LDA run on Y2ScInN (space group P4/mmm) finished: theoretical E_gap = 0.0 eV
HSE06 run on Ba2MgS2Br2 (space group I4/mmm), under biaxial strain of +1.2% in the (001) plane finished: theoretical E_gap = 3.5 eV
GW (G0W0 from r2SCAN) run on MgAg2GeTe4 (space group Fmm2) finished: theoretical E_gap = 0.8 eV
HSE06 run on CrHfCN (space group Fdd2) finished: theoretical E_gap = 0.0 eV